Simulation summary

At the DFT (r2SCAN) level, an In atom (bonded to 5 O; 2.67 Å from the defect) at an O vacancy holding two H (charge +2; as one H on metal and a hydroxyl; the missing O was bonded to 2 In and 1 Ga; nearest metals Ga at 1.8 Å, In at 2.4 Å, Zn at 2.9 Å, In at 3.0 Å and In at 3.7 Å) in a-InGaZnO$_4$ obtained at a quenching rate of 270 K ps⁻¹ (remark: not checked against measurements; a learned potential made the glass; without the cell's charged background, about 0.2 eV higher per unit of positive charge; with the core hole its sign may differ) shows an initial-state In 1s core-level binding energy shift relative to the In average in the defect-free film of 0.54 eV and an In 1s binding energy shift in the initial-state approximation, relative to the same atom without the defect of -0.04 eV. At the RPBE//rev-vdW-DF2 level, the reaction AlH3(N(CH3)3)* → AlH2(N(CH3)3)* + H* on Al-terminated θ-CuAl2(001) precovered with 2.2 dmap per nm² (1.83 nm² cell, dmap: 1-dimethylamino-2-propoxide) (remark: the surface itself rearranges; the saddle has no imaginary mode on a rigid slab; the reactant is unbound in this method, so this means little) shows an activation barrier relative to the adsorbed reactant of 0.60 eV. At the r2SCAN ΔSCF on HSE06 geometries level, an O atom (bonded to 2 Si at 1.61 to 1.64 Å with an angle of 161°; 3.1 Å from the defect's centre; 0.7 Å into the amorphous SiO2 from the interface) at a Si dangling bond (backed by three Si, a centre of the Pb family) (charge 0; spin moment 1 μB; 0.8 Å into the Si from the interface) in a stack of nitrided SiO$_2$ layer on (110)-oriented Si (remark: atoms' shifts narrowly missed their lab check; one small model of the interface; the mean of any spin-split line) shows a ΔE$_B$(O 1s) referenced to the average line position inside the a-SiO$_2$ layer without the defect of -0.90 eV. At the r2SCAN+rVV10 on rescaled r2SCAN geometries level, H$_\text{i}$ diffusion in Ni$_3$Si [Pm-3m] (remark: not checked against measurements) shows a migration barrier for 3D diffusion without ZPE correction of 1.39 eV and a 3D diffusion barrier with r2SCAN zero-point correction of 1.38 eV. According to r2SCAN+rVV10, the reaction B-N + H2 → B-H + H-N of one molecule with one B-N bond in amorphous Si$_{28}$B$_{24}$N$_{54}$C$_8$H$_{10}$ cell representing SiBCN with 8 at.% H (for a typical B–N bond of 1.46 Å, with 2 N and 1 C neighbors on the attacked B and 2 B and 1 Si on the leaving N, whose other bonds make angles of 113° and 137° with this bond) (remark: not checked against measurements; the glass is a bond-switching model; this glass's gap and easiest reactions may be those of defects) has a ΔE(free molecule + empty glass → pre-reaction complex) of -0.16 eV. At the r2SCAN ΔSCF on r2SCAN+rVV10 geometries level, an S atom (bonded to O and Si of the surface) of adsorbed atomic S on SiO$_2$(101) (α-cristobalite, single SiOH: 4.9 nm⁻²) (surface coverage 0.61 nm⁻²) (remark: not checked against measurements; at best metastable, as a reacted form is lower; a bond of the surface opens) shows a S 2p3/2 core-level shift with respect to S bound to 2 H atoms in gaseous H$_2$S of -0.67 eV, a S 2p3/2 BE shift, initial-state part (reference: S bonded to 2 H in gas-phase H$_2$S) of 1.02 eV and an electronic relaxation part of the sulfur 2p3/2 XPS shift, referenced to S attached to 2 H in H$_2$S vapour of -1.69 eV. According to DFT (PBEsol), Pt_2 cluster on the bare TiN(111) surface with Ti as the outermost layer (lowest-energy structure lying parallel to the surface) (remark: includes a change of the slab's own moment; the slab's magnetism may be an artefact) has a closest Pt···Pt contact within the cluster of 2.91 Å, a minimum distance to surface Ti atoms of 2.47 Å, a net Bader charge of the cluster of -2.08 e, a Σm_Hirshfeld over the cluster atoms (spin only) of 0.0 μB and an adhesion energy relative to the free cluster frozen in its supported geometry (positive = bound) of 12.38 eV. At the r2SCAN+rVV10 level, Ba-deficient perovskite BaTiO$_3$ with 1 Ba-site vacancy and 2 Ba-site La per 8 f.u. (most stable ordering identified (Cm), optimized at zero stress) (remark: not checked against measurements) shows a largest deviation of O from its ideal lattice site of 0.18 Å.